Calculated properties

ScHfP2 (R-3m) was studied in DFT-r2SCAN, where its lowest optical phonon at the zone centre (negative if imaginary) equals 153.8 cm⁻¹.

Within DFT-PBEsol, cubic BaSi2 ((001) biaxial strain, ε = -1.5%) is found to have a lowest optical phonon at the zone centre (negative if imaginary) of 57.54 cm⁻¹.

Within SevenNet-0 (machine-learned potential), Hf2NbWC4 (C2/m) is found to have a lowest optical phonon at the zone centre (negative if imaginary) of 72.64 cm⁻¹.

Within EAM (force field), CoAg (P4/nmm) is found to have a lowest optical phonon at the zone centre (negative if imaginary) of 94.31 cm⁻¹.

lead cadmium sulfide (PbCd3S4) (Pm) was studied in DFT-PBEsol, where its lowest optical phonon at the zone centre (negative if imaginary) equals 23.59 cm⁻¹.

wurtzite MgTe was studied in DFT-PBEsol, where its lowest optical phonon at the zone centre (negative if imaginary) equals 36.29 cm⁻¹.

ZrAgSi2 (P4/nmm) was studied in DFT-PBEsol, where its lowest optical phonon at the zone centre (negative if imaginary) equals 77.17 cm⁻¹.

rhombohedral UCdO4 ((0001) biaxial strain, ε = +4.5%) was studied in PBEsol+D3(BJ), where its lowest optical phonon at the zone centre (negative if imaginary) equals 87.66 cm⁻¹, its mean electronic relative permittivity equals 7.062, its long-wavelength refractive index (mean over directions) equals 2.657 and its birefringence (extraordinary less ordinary index) equals -0.292.

MgHgSeTe (Pmm2) (on the lattice of CdHgSeTe) was studied in DFT-PBEsol, where its lowest optical phonon at the zone centre (negative if imaginary) equals 29.61 cm⁻¹.

Within rVV10, C24H18N6 (P-1) (at 0.5 GPa) is found to have a lowest optical phonon at the zone centre (negative if imaginary) of 42.20 cm⁻¹.

Within MACE-MPA-0 (machine-learned potential), calcium indium copper sulfide (CaInCuS3) (Cmcm) is found to have a lowest optical phonon at the zone centre (negative if imaginary) of 37.16 cm⁻¹.

Within SevenNet-l3i5 (machine-learned potential), Cu6BiSn (P-6m2) is found to have a lowest optical phonon at the zone centre (negative if imaginary) of 46.18 cm⁻¹.

tantalum chromium aluminum carbide (Ta2Cr2AlC3) (P6_3/mmc) was studied in MACE-MPA-0 (machine-learned potential), where its lowest optical phonon at the zone centre (negative if imaginary) equals 44.03 cm⁻¹.

Fe2Al3 (I4/mmm) was studied in MACE-MPA-0 (machine-learned potential), where its lowest optical phonon at the zone centre (negative if imaginary) equals 170.1 cm⁻¹.

Within DFT-PBEsol, intermetallic FeIr4Al3 (P4/mmm) is found to have a lowest optical phonon at the zone centre (negative if imaginary) of 109.9 cm⁻¹.

Within PET-OMat-S (machine-learned potential), intermetallic Mn2IrNi3Ga2 (P-4m2) is found to have a lowest optical phonon at the zone centre (negative if imaginary) of 117.1 cm⁻¹.

Nb8Pd (Fmmm) was studied in DFT-PBEsol, where its lowest optical phonon at the zone centre (negative if imaginary) equals 117.2 cm⁻¹.

Within SevenNet-0 (machine-learned potential), Mg3Hg4Se2Te5 (R3m) is found to have a lowest optical phonon at the zone centre (negative if imaginary) of 13.66 cm⁻¹.

molybdenum niobium aluminum nitride (Mo3NbAl2N2) (P3m1) was studied in PET-MAD-S 1.6 (machine-learned potential), where its lowest optical phonon at the zone centre (negative if imaginary) equals 69.38 cm⁻¹.

Rh4LiGaGe2 (P4/mmm) was studied in PET-OMat-S (machine-learned potential), where its lowest optical phonon at the zone centre (negative if imaginary) equals 97.78 cm⁻¹.

Within DFT-PBEsol, YSc2SiC (P4/mmm) is found to have a lowest optical phonon at the zone centre (negative if imaginary) of 84.39 cm⁻¹.

Nb5Pd (P4/mmm) was studied in PET-OMAD-S (machine-learned potential), where its lowest optical phonon at the zone centre (negative if imaginary) equals 65.58 cm⁻¹.

Within MACE-MPA-0 (machine-learned potential), HfSn2GeO8 (Cmmm) is found to have a lowest optical phonon at the zone centre (negative if imaginary) of 111.0 cm⁻¹.

Within MACE-MPA-0 (machine-learned potential), Hg2Cd2S3Se (Pmm2) is found to have a lowest optical phonon at the zone centre (negative if imaginary) of 26.01 cm⁻¹.

iron cobalt palladium boride (Fe4CoPd3B4) (Amm2) was studied in PET-OMat-S (machine-learned potential), where its lowest optical phonon at the zone centre (negative if imaginary) equals 66.83 cm⁻¹.

Within DFT-PBEsol, intermetallic Fe7Ni (P2/m) is found to have a lowest optical phonon at the zone centre (negative if imaginary) of 93.69 cm⁻¹.

BeZnSeTe (Pmm2) ((010) in-plane biaxial strain of -3%, no out-of-plane cell relaxation) was studied in DFT-PBEsol, where its lowest optical phonon at the zone centre (negative if imaginary) equals 77.48 cm⁻¹.

Within PET-OMat-S (machine-learned potential), Lu2GeSe (R-3m) is found to have a lowest optical phonon at the zone centre (negative if imaginary) of 89.43 cm⁻¹.

Within SevenNet-l3i5 (machine-learned potential), intermetallic Mn2Fe3Pt2Co (Pmm2) is found to have a lowest optical phonon at the zone centre (negative if imaginary) of -81.16 cm⁻¹.

Within SevenNet-l3i5 (machine-learned potential), scandium manganese germanide (ScMnGe) (Pnma) (remark: not the ground state) is found to have a lowest optical phonon at the zone centre (negative if imaginary) of 70.20 cm⁻¹.

Within MACE-MPA-0 (machine-learned potential), cobalt aluminum germanide (CoAl2Ge2) (C2/m) is found to have a lowest optical phonon at the zone centre (negative if imaginary) of 71.46 cm⁻¹.

Within SevenNet-l3i5+D3(BJ) (machine-learned potential), C6H16ClIN2Zn (C2/c) (external pressure of 2 GPa) is found to have a lowest optical phonon at the zone centre (negative if imaginary) of 24.67 cm⁻¹.